Crystal, Space group, System, Functional, Defect formation energy [eV]
CuRh2S4, "I41/amd, No. 141", "neutral Cu vacancy defect (Vac_Cu), 28-atom supercell, referenced to the pure elements", DFT-PBEsol, 1.54
Y2TaNbO8, C2, "neutral Y vacancy (site 2 of 2), 24-atom cell, from the pure elements", DFT-PBEsol, 14.93